Calculated properties

At the HSE06 level, Au on Si's site in β-Si3N4 (P63/m) (charge -3, Au relaxed off the site) shows a shortest Au–N distance among the neighbors of Au and of its initial site of 2.01 Å, an Au–N stretching force constant for the nearest N among the neighbors of Au and of its initial site of 15.8 eV/Å², an Au–N distance for the 2nd nearest N atom among the neighbors of Au and of its initial site of 2.05 Å, a k_stretch(Au–N) for the 2nd nearest N neighbouring Au or its starting site of 13.6 eV/Å², an interatomic distance from Au to its 3rd nearest N among the neighbours of Au and of its original site of 2.24 Å and an Au–N bond-stretching force constant (3rd closest N atom among the neighbours of Au and of its original site) of 5.4 eV/Å².